DFT results

| formula | space group | case | theory | remark | computed direct band gap [eV] | lab value |
|---|---|---|---|---|---|---|
| IrAsS | Pmn21 | on the lattice of IrPS | BLYP | - | 1.663 | - |
| monoclinic HfNbNO$_3$ | #4 | - | GW (G0W0 from PBEsol) | - | 3.776 | - |
| cubic PtS$_2$ | #227 | - | HSE06@PBE | - | 2.095 | - |
| zinc-blende SiGe | F-43m | - | hybrid DFT (HSE06) | - | 2.254 | - |
| rhombohedral Pb$_7$S$_4$Se$_3$ | #166 | R$\bar{3}$m chemical order, 29% hetero-pairs | SCAN | - | 0.491 | - |
| monoclinic ThTi$_2$O$_6$ | #15 | +1% [010] uniaxial strain | hybrid DFT (HSE06) | - | 5.069 | - |
| tetragonal Ba$_2$ZrTiO$_6$ | #123 | - | DFT (PBE) | - | 2.060 | - |
| trigonal InGaAlP$_3$ | #156 | -2% biaxial strain parallel to (0001) | HSE06@PBE | - | 2.086 | - |
| orthorhombic Ga$_2$O$_3$ | #60 | -2.4% biaxial strain parallel to (001) | HSE06@PBE | - | 4.510 | unstrained Ga2O3 (β, C2/m): smallest direct gap = 4.9 eV (ARPES) |
| orthorhombic ordered Zr$_{0.75}$Hf$_{0.25}$Se$_2$ | #25 | - | GFN1-xTB (tight binding) | doubtful: it relaxed to a cell whose proportions differ from the given one's by over 8% | 0.853 | - |
| Hf2ZrGeSi2N8 | C2 | +2% uniaxial strain along [010] | HSE06@PBE | - | 3.089 | - |
| rhombohedral GeTe | - | at p = 4.5 GPa | PBEsol0 | - | 1.073 | - |